DFT results

TlRbH2 [P4/mmm], on the lattice of CsRbH2 | vdW-DF-C09 | elastic modulus C11: 36.54 GPa | elastic modulus C12: -4.00 GPa | elastic modulus C13: -5.67 GPa | elastic modulus C33: 42.82 GPa | elastic modulus C44: -1.73 GPa
BrMnP [Pca21], ISPIN = 1 | AM05 (remark: doubtful: it includes the strain energy of another functional's geometry) | energy relative to the FM-initialized state: 199.9 meV per Mn atom
Au2Na [Fd-3m], -1.5% (001) biaxial strain, out-of-plane dimension fixed | GGA-PBE | nearest-neighbor distance averaged over all atoms: 2.926 angstrom | d_min(Na–first shell): 3.247 angstrom | maximum distance from Na to its first-shell neighbors: 3.404 angstrom
Mo2N5Si2V [R3m] | r²SCAN | calculated bandgap energy: 0.00 eV